1. CuH3NCl (I213), neutral H vacancy, 48-atom cell, from the pure elements: HSE06 (remark: doubtful: it includes the strain energy of another functional's geometry) E<sub>f</sub> 1.80 eV
2. PtGeS (Pca2<sub>1</sub>, #29): HSE06 (remark: doubtful: it includes the strain energy of another functional's geometry) enthalpy of formation -0.71 eV atom⁻¹
3. VTa<sub>2</sub>N<sub>3</sub> (R32, #155): HSE06 bulk modulus B 369 GPa
4. OsBa<sub>2</sub>HO<sub>6</sub> (Cm, #8), neutral O-site vacancy (site 1 of 5), 30-atom cell, μ<sub>i</sub> = μ<sub>i</sub>(pure element): r²SCAN+rVV10 (remark: not the ground state) E<sub>f</sub> 3.61 eV